compound  system  functional  remark  result
hydrolysis of the Si–O bond in the SiO2 cluster model Si(OSiH3)(OH)2-OSiH3 by H2O in aqueous solution  no further explicit waters, etchant at 1 mol/L, associative path  PBE0-D3(BJ)/SMD//B3LYP-D4  this method missed its lab check; the change with temperature is unreliable  log10 of the Eyring rate per bond in s⁻¹ (80 °C, in pure water) -8.8; log10 of the Eyring rate per bond in s⁻¹ (160 °C, in pure water) -5.8
the aqueous cleavage of the Si-H bond of SiH(OH)2-H by OH⁻  3 further explicit waters, etchant at 1 mol/L, associative path  r²SCAN-D4/SMD//B3LYP-D4  this method missed its lab check; the change with temperature is unreliable  log10 of the Eyring rate per bond in s⁻¹ (80 °C, 1 mol/L of etchant) 5.8
the aqueous cleavage of the Si-N bond of SiF2-NH in the ring SiF2NH(SiH2NH)3 (a cluster model of silicon nitride) by HF with H3O⁺  3 further explicit waters, etchant at 1 mol/L, its parts already together, associative path  PBE0-D3(BJ)/SMD//B3LYP-D4  this method missed its lab check; the change with temperature is unreliable; another path, with a much lower barrier, may be taken instead; ωB97M-V's Si-N barriers are far below those from measured etch rates  log10 of the Eyring rate per bond in s⁻¹ (80 °C, 1 mol/L of preassociated etchant) 5.9
aqueous InF2(H2O)-OIn(OH)2(H2O) + OH⁻ reaction (In–O cleavage, In2O3 cluster model)  3 further explicit waters, etchant at 1 mol/L, hydrolysis  ωB97M-V/C-PCM//B3LYP-D4  this method missed its lab check; the change with temperature is unreliable; the metal has fewer neighbors than in many solids, so may react far more easily than its film; the metal may hold too few waters; ωB97M-V's barriers on metals are below measured ones; forms with a further bridge, which can be much lower, were left out  log10 of the Eyring rate per bond in s⁻¹ (80 °C, 1 mol/L of etchant) 6.8
aqueous cleavage of the B-O bond of [BF3-OSiH3]⁻ (a cluster model of borosilicate glass) by water (helped by H3PO4)  3 further explicit waters, etchant at 1 mol/L, direct path with no adduct  r²SCAN-D4/SMD//B3LYP-D4  this method missed its lab check; the change with temperature is unreliable  log10 of the Eyring rate per bond in s⁻¹ (80 °C, 1 mol/L of etchant) -5.9; log10 of the Eyring rate per bond in s⁻¹ (160 °C, 1 mol/L of etchant) -3.9
aqueous Si(OSiH3)(OH)2-OH + H2PO4⁻ reaction (Si–O cleavage, SiO2 cluster model)  3 further explicit waters, etchant at 1 mol/L, associative path  LC-ωPBE-D3(BJ)/SMD//B3LYP-D4  this method missed its lab check; the change with temperature is unreliable  log10 of the Eyring rate per bond in s⁻¹ (80 °C, 1 mol/L of etchant) 4.0; log10 of the Eyring rate per bond in s⁻¹ (160 °C, 1 mol/L of etchant) 3.8
the aqueous cleavage of the Si-Sb bond of SiH2(OH)-SbH2 (a cluster model of antimony-doped silicon) by HF2⁻ with NH4⁺  3 further explicit waters, etchant at 1 mol/L, its parts already together, associative path  r²SCAN-D4/SMD//B3LYP-D4  this method missed its lab check; the change with temperature is unreliable  log10 of the Eyring rate per bond in s⁻¹ (80 °C, 1 mol/L of preassociated etchant) 4.6
aqueous GeH2(SiH3)-SiH3 + OH⁻ reaction (Ge–Si cleavage, SiGe cluster model)  1 further explicit water, etchant at 1 mol/L, direct path with no adduct  PBE0-D3(BJ)/SMD//B3LYP-D4  this method missed its lab check; the change with temperature is unreliable; with so few waters the barrier may be far off; ωB97M-V's barriers for Ge and SiGe are far above those from measured etch rates  log10 of the Eyring rate per bond in s⁻¹ (80 °C, 1 mol/L of etchant) -1.9
In-P scission by HOAc (aqueous, InP modeled as the cluster In(OH)2(H2O)-PH2)  3 further explicit waters, etchant at 1 mol/L, a path on which the metal first binds the new group  ωB97M-V/SMD//B3LYP-D4  this method missed its lab check; the metal has fewer neighbors than in many solids, so may react far more easily than its film; the metal may hold too few waters; ωB97M-V's barriers on metals are below measured ones  log10 of the Eyring rate per bond in s⁻¹ (25 °C, 1 mol/L of etchant) -4.4